formula	symmetry	case	method	valence band maximum below the vacuum level [eV]
ordered AlP0.8Sb0.2(010) surface	Cm, monoclinic	4.0 Å thick film	HSE12s	6.25
AgCd2GaO4	I-42m	(100) surface, 10.2 Å film	PBEsol	6.83